First-principles data

We ran r²SCAN on Ga₄CdSb₄S [R3m] (temperature: 900, doping: 19) and found that its Fermi surface complexity factor at an electron concentration of 10¹⁹ cm⁻³ and 900 K is 0.9, its best-to-worst-axis S²σ ratio at 900 K, at the electron concentration that maximises the best-axis S²σ is 1.6, its hole Fermi-surface complexity factor (carrier density 10¹⁹ cm⁻³, T = 900 K) is 0.6, its best-to-worst-axis S²σ ratio at 900 K, at the hole concentration that maximizes the best-axis S²σ is 5.3 and its two-signed thermopower at 900 K is -61 uV/K.